PtMgCuSb (F-43m); PET-OMAD-S (machine-learned potential); lowest zone-center optical phonon frequency (negative if imaginary) 52.88 cm^-1
PdKCsGe2 (P-6m2), +1% isotropic strain within the (10-10) plane; PET-OMAD-S (machine-learned potential); lowest zone-center optical phonon frequency (negative if imaginary) 17.42 cm^-1
anti-K2NiF4-type Ca4Sb2O; PBEsol; lowest zone-center optical phonon frequency (negative if imaginary) 75.78 cm^-1
tetragonal HfO2, +2.4% (100) biaxial strain, out-of-plane dimension fixed; r2SCAN; lowest zone-center optical phonon frequency (negative if imaginary) -85.39 cm^-1; mean electronic dielectric constant ε_∞ 4.680; n_avg (long-wavelength limit, mean over directions) 2.163; vs measured: unstrained HfO2 (phase not stated): electronic permittivity 4 (from refractive index squared), refractive index 1.95 (infrared)
Hf3Pt2SSe9 (P3m1), +1% uniaxial strain along [1-100]; r2SCAN+rVV10; lowest zone-center optical phonon frequency (negative if imaginary) 12.58 cm^-1
InLiCs2Cl6 (P-3m1); PET-OMat-S (machine-learned potential); lowest zone-center optical phonon frequency (negative if imaginary) 27.66 cm^-1
FrNa2TaO4 (I-42m); HISS; lowest zone-center optical phonon frequency (negative if imaginary) 74.88 cm^-1
PbHf2C MAX phase, -1.5% isotropic strain within the (0001) plane; r2SCAN; lowest zone-center optical phonon frequency (negative if imaginary) 43.74 cm^-1